Computed values

According to r²SCAN, La3YIn2 (Pmc21) has a colour CIELAB (L*) of 81, a colour CIELAB (a*) of 0.00, a colour CIELAB (b*) of 4 and a colour CIELAB (C*) of 4. At the r²SCAN level, ScVC2 (No. 194) shows a colour CIELAB (L*) of 68, a colour CIELAB (a*) of 2, a colour CIELAB (b*) of 1 and a colour CIELAB (C*) of 2. At the r²SCAN level, Ba2In3Ge (No. 8) shows a colour CIELAB (L*) of 77, a colour CIELAB (a*) of 0.00, a colour CIELAB (b*) of -3 and a colour CIELAB (C*) of 3. At the r²SCAN level, SrPd2GaSb (No. 129) shows a colour CIELAB (L*) of 80, a colour CIELAB (a*) of 0.00, a colour CIELAB (b*) of 13 and a colour CIELAB (C*) of 13. At the r²SCAN+rVV10 level, 1T-PtSe2 (P-3m1) shows a colour CIELAB (L*) of 74, a colour CIELAB (a*) of 2, a colour CIELAB (b*) of -5 and a colour CIELAB (C*) of 5. According to r²SCAN, NbNi4Zn3 (No. 166) has a colour CIELAB (L*) of 82, a colour CIELAB (a*) of 0.00, a colour CIELAB (b*) of 2 and a colour CIELAB (C*) of 2. At the r²SCAN level, Mg2Pd5Pt5 (C2/m) shows a colour CIELAB (L*) of 86, a colour CIELAB (a*) of 0.00, a colour CIELAB (b*) of 4 and a colour CIELAB (C*) of 4. At the r²SCAN level, MgRuSn (No. 129) shows a colour CIELAB (L*) of 75, a colour CIELAB (a*) of 2, a colour CIELAB (b*) of 8 and a colour CIELAB (C*) of 8. According to r²SCAN, Y4Cu3In (R-3m) has a colour CIELAB (L*) of 71, a colour CIELAB (a*) of 4, a colour CIELAB (b*) of 2 and a colour CIELAB (C*) of 4. At the r²SCAN level, Sc4ZnGa (No. 11) shows a colour CIELAB (L*) of 76, a colour CIELAB (a*) of 1, a colour CIELAB (b*) of 2 and a colour CIELAB (C*) of 3. According to r²SCAN, copper disulfide (No. 205) has a colour CIELAB (L*) of 41, a colour CIELAB (a*) of -1, a colour CIELAB (b*) of -28 and a colour CIELAB (C*) of 28. According to r²SCAN, ErIr3B2 (P6/mmm) has a colour CIELAB (L*) of 80, a colour CIELAB (a*) of -4, a colour CIELAB (b*) of 9 and a colour CIELAB (C*) of 10. At the r²SCAN+rVV10 level, BaCa3Pt (Pmn21) shows a colour CIELAB (L*) of 82, a colour CIELAB (a*) of -1, a colour CIELAB (b*) of 9 and a colour CIELAB (C*) of 9. According to r²SCAN, BaMgAg (No. 62) has a colour CIELAB (L*) of 83, a colour CIELAB (a*) of -1, a colour CIELAB (b*) of 8 and a colour CIELAB (C*) of 8. According to r²SCAN+rVV10, La6Mg2ON (No. 225) has a colour CIELAB (L*) of 84, a colour CIELAB (a*) of -3, a colour CIELAB (b*) of 6 and a colour CIELAB (C*) of 6. According to r²SCAN, CaLa5Ag6 (No. 65) has a colour CIELAB (L*) of 77, a colour CIELAB (a*) of -7, a colour CIELAB (b*) of 9 and a colour CIELAB (C*) of 11. According to r²SCAN, YSc2AuO (No. 123) has a colour CIELAB (L*) of 77, a colour CIELAB (a*) of -5, a colour CIELAB (b*) of 5 and a colour CIELAB (C*) of 7. At the r²SCAN+rVV10 level, AgSn2Bi (No. 123) shows a colour CIELAB (L*) of 92, a colour CIELAB (a*) of -1, a colour CIELAB (b*) of 1 and a colour CIELAB (C*) of 2. According to r²SCAN+rVV10, Sr4Ga2Bi5 (No. 10) has a colour CIELAB (L*) of 75, a colour CIELAB (a*) of -3, a colour CIELAB (b*) of -1 and a colour CIELAB (C*) of 3. At the r²SCAN level, LaNbIr2Al (No. 119) shows a colour CIELAB (L*) of 74, a colour CIELAB (a*) of 0.00, a colour CIELAB (b*) of 0.00 and a colour CIELAB (C*) of 0.00. At the r²SCAN level, La2Pd4AgSn3 (P-4m2) shows a colour CIELAB (L*) of 75, a colour CIELAB (a*) of 1, a colour CIELAB (b*) of 13 and a colour CIELAB (C*) of 13. According to r²SCAN, MgIrSi (Pnma) has a colour CIELAB (L*) of 75, a colour CIELAB (a*) of -2, a colour CIELAB (b*) of 9 and a colour CIELAB (C*) of 10. At the r²SCAN level, MnCo4 (No. 87) shows a colour CIELAB (L*) of 81, a colour CIELAB (a*) of -1, a colour CIELAB (b*) of 2 and a colour CIELAB (C*) of 2. At the r²SCAN level, Zr4ZnC2 (No. 63) shows a colour CIELAB (L*) of 70, a colour CIELAB (a*) of -1, a colour CIELAB (b*) of 2 and a colour CIELAB (C*) of 2.